trigonal Ag2HfO3 (P31m) was studied in DFT-r2SCAN, where its calculated band gap equals 1.2 eV.

Within an optimally tuned hybrid (PBE-based), trigonal ZnHfN2 (P3m1) is found to have a tuned share of exact exchange at short range of 19.2 % and a spread of the Wannier function that it's tuned on of 1.80 Å².

Within DFT-r2SCAN, orthorhombic calcium metatantalate is found to have a formation energy of -3.3 eV/atom.

monoclinic Rb7Bi4Hf3TaO18 (Pm) was studied in DFT-r2SCAN, where its shear modulus equals 30 GPa and its Young's modulus equals 74 GPa.

Cs16Ag7In8BrCl48 (I4/mmm) was studied in HSEsol, where its formation energy equals -1.5 eV/atom.

Within DFT-r2SCAN, tetragonal Mg3Sc(AsO4)(SO4)3 (P-4m2) is found to have a bulk modulus of 114 GPa.

tetragonal Zr3Te2 (0 0 1) (I4/mmm) was studied in DFT (LDA), where its surface energy equals 0.2 J/m2.

Fe8Pt (I4/mmm) was studied in DFT-r2SCAN, where its net magnetic moment equals 2.5 μB/atom.

The (0001) face of rhombohedral copper(II) sulphide (CuS) (R-3m) was studied in the study of adsorption in HSE06+D4 (starting from r²SCAN's structures), where its adsorption energy of H by HSE06+D4 equals 0.06 eV.

The (001) surface of Nb2Ga2GeSi (Pmma) (slab: large) was studied in RPBE, where its adsorption energy of O by RPBE equals 0.21 eV.

Within DFT-r2SCAN, the (1 0 3) face of tetragonal dichromium boride (Cr2B) (I4/mcm) (spin-restricted) is found to have a surface energy of 3.9 J/m2.

The (112) surface of LaNdCu2O2Se2 (Pmma) (slab: large) was studied in the study of adsorption in HSE06+D4 (starting from r²SCAN's structures), where its adsorption energy of CO by HSE06+D4 equals -0.59 eV.